Calculated properties

1. Pb2SBr2 in R-3m: DFT-LDA ΔEf -1.03 eV/atom
2. potassium telluride K2Te5 in C2/m, monoclinic: GGA-PBEsol ΔEf -0.50 eV/atom
3. CaPbCdO2Cl2 in Cm, monoclinic: SevenNet-l3i5 (machine-learned potential) ΔEf -1.69 eV/atom
4. SnSbAs2 in Cm: PBEsol+SOC (remark: doubtful: it includes the strain energy of another functional's geometry) ΔEf -0.03 eV/atom
5. Nb3C2As in P63/mmc: GGA-PBEsol ΔEf -0.66 eV/atom
6. potassium rubidium scandium sulfide K2RbSc3S6 in Cm, monoclinic: WC (remark: doubtful: it includes the strain energy of another functional's geometry) ΔEf -1.90 eV/atom
7. W3TiC2Si2 in P3m1, trigonal: r²SCAN ΔEf -0.21 eV/atom
8. InB4Sb5 in Imm2, orthorhombic: DFT-LDA ΔEf 0.41 eV/atom
9. K2CdBr3Cl in Cm, monoclinic: HSE ΔEf -1.59 eV/atom
10. rubidium hafnium chloride Rb2HfCl6 in P-3m1, trigonal: DFT-LDA (remark: doubtful: it includes the strain energy of another functional's geometry) ΔEf -2.18 eV/atom
11. Pb4ZnS3Se2 in I4mm: optB88-vdW ΔEf -0.64 eV/atom
12. AgGaSeTe in Cc: GGA-PBEsol ΔEf -0.31 eV/atom